[r²SCAN+U] YScCr2O8 (space group F222, no. 22): saturation magnetic polarisation J_s = 0.16 T
[r²SCAN+U] FrMnP4O12 (space group P2_1, no. 4): saturation magnetic polarisation J_s = 0.18 T
[r²SCAN] Rh2IrO6 (space group P42/mnm): saturation magnetic polarisation J_s = 0.061 T, DOS spin polarization at E_F = 38 %
[r²SCAN+U] CaEuCr2O6 (space group Pmn21): saturation magnetic polarisation J_s = 1.18 T, DOS spin polarization at E_F = 100 %
[r²SCAN] K3YPu2O9 (space group P-3m1, no. 164): saturation magnetic polarisation J_s = 0.10 T
[r²SCAN] Mn7AuN2 (space group P4/mmm, no. 123): saturation magnetic polarisation J_s = 1.54 T, DOS spin polarization at E_F = -19 %
[r²SCAN+U+rVV10] C10H18MnN4O10 (space group C2/m): saturation magnetic polarisation J_s = 0.15 T
[r²SCAN+rVV10] Cr2SeSCl2 (space group Pmm2, no. 25): saturation magnetic polarisation J_s = 0.56 T
[r²SCAN] La3Ag2Ga (space group P4/mmm, no. 123): saturation magnetic polarisation J_s = 0.026 T, DOS spin polarization at E_F = 21 %
[r²SCAN+rVV10] C6HN2OS4 (space group Fdd2): saturation magnetic polarisation J_s = 0.062 T, DOS spin polarization at E_F = 99 %
[r²SCAN+U] Rb2PaNp3O12 (space group P-1, no. 2): saturation magnetic polarisation J_s = 0.066 T
[r²SCAN] Rb2Pa(PO4)2 (space group P-3, no. 147): saturation magnetic polarisation J_s = 0.048 T